compound, symmetry, theory, remark, Voigt–Reuss–Hill shear modulus [GPa], Young's modulus E in the Hill approximation [GPa], highest phonon frequency at q = 0 for the cell used in the calculation [cm-1], mixing enthalpy with respect to Fd-3m Ni₃O₄ and Fd-3m Cu₃O₄ [meV/atom], Voigt-Reuss-Hill Poisson ratio ν_VRH, longitudinal sound velocity vl (polycrystalline) [km/s]
Cu2NiO4, Imma, SevenNet-0 (machine-learned potential), doubtful: it relaxed to a cell whose proportions differ from the given one's by over 8%, 19.42, 55.42, 495.2, -20.42, 0.427, 5.130